Calculated properties

α-cristobalite SiO2(101) surface with 4.9 single silanol groups per nm², Cl atom (in Cl2H2NZr; bonded to Zr; one of 2 alike) of the adsorbed product of the step O-ZrCl3* + NH3 → O-ZrCl2(NH2)* + HCl (earlier: ZrCl4 binds at O-H and loses Cl as HCl), surface concentration Γ = 0.61 nm⁻² / r2SCAN+rVV10 (remark: the product may have lower forms) / bond length Cl-Zr: 2.35 Å / height above the adsorbate-free surface's top heavy atom: 2.9 Å
clean (-111) face of HfO2 in the monoclinic phase, Cl atom (bonded to Zr, and to Hf of the surface; one of 2 alike) of intact adsorbed ZrCl4, surface concentration Γ = 0.76 nm⁻² / r2SCAN+rVV10 (remark: partly dissociated, with a bond stretched by over 18%) / bond length Cl-Zr: 2.56 Å / bond length Cl-Hf (to the surface): 2.74 Å / height above the adsorbate-free surface's top heavy atom: 1.6 Å